Computed values

formula; theory; remark; result
tetragonal ZnGa2Te4 (100) on a monoclinic Ga2O3 (100) substrate; r²SCAN+rVV10; -; "work of separation 0.196 J/m²; shortest distance across 3.12 Å; interface dipole -0.324 eV"
rhombohedral Ni3S2 (10-11) on a cubic CoSi (100) substrate; r²SCAN+rVV10; -; "work of separation 1.98 J/m²; shortest distance across 2.18 Å; contact potential 0.137 eV"
cubic InSb (111)A on a rhombohedral La4Ti3O12 (0001) substrate; r²SCAN+rVV10; -; "work of separation 0.812 J/m²; shortest distance across 2.27 Å; interface dipole 1.29 eV"
hexagonal Ti (0001) on a cubic MgPd (111) substrate; r²SCAN+rVV10; -; "work of separation 3.58 J/m²; shortest distance across 2.46 Å; contact potential 0.278 eV"
α-Al (111) on a tetragonal TiAl (101) substrate; r²SCAN+rVV10; -; "work of separation 3.23 J/m²; shortest distance across 2.78 Å; contact potential -0.257 eV"
orthorhombic LaRh (010) on a cubic BN (100) substrate; r²SCAN+rVV10; this method failed a lab check: work of separation; work of separation 2.97 J/m²
tetragonal Mo3B2 (110) on a hexagonal Ru (10-11) substrate; r²SCAN+rVV10; -; "work of separation 6.15 J/m²; shortest distance across 2.47 Å; contact potential -0.137 eV"
loellingite FeAs2 (101) on a cubic Ba2MgWO6 (100) substrate; r²SCAN+rVV10; -; "work of separation 1.15 J/m²; shortest distance across 1.89 Å; interface dipole 0.768 eV"
rhombohedral ZnTiO3 (10-14) on a rhombohedral MgTiO3 (10-14) substrate, coincidence cell 2; r²SCAN+rVV10; -; "work of separation 2.49 J/m²; shortest distance across 2.01 Å; interface dipole 0.382 eV"
I4/mmm In(110) on Pm-3m HoRh(100), fit 3; r²SCAN+rVV10; -; "work of separation 3.29 J/m²; shortest distance across 2.81 Å; contact potential -0.0454 eV"
Pna21 MgGeN2(010) on I-4 Cu2ZnSnS4(001), fit 3; r²SCAN+rVV10; -; "work of separation 1.81 J/m²; shortest distance across 1.88 Å; interface dipole 0.178 eV"
cubic MgRh2O4 (110) on a hexagonal SrAs (10-10) substrate; r²SCAN+rVV10; -; "work of separation 3.15 J/m²; shortest distance across 2.30 Å; interface dipole 1.52 eV"